DFT results

Calculations on Ti2W2AlC3 (P3m1, No. 156) (uniaxial strain ∥ [0001]: -2%) with DFT (PBE) yield an average DOS within approximately ±0.4 eV of the Fermi level of 0.292 states/eV per atom, a strain energy of 4.751 meV/atom and a stress along the uniaxial loading direction (positive for tension) of -6.189 GPa.

Calculations on W2TiMoSe8 (Pmm2, No. 25) (under 0.5 GPa pressure) with DFT (r2SCAN) yield an average DOS within approximately ±0.4 eV of the Fermi level of 0.247 states/eV per atom.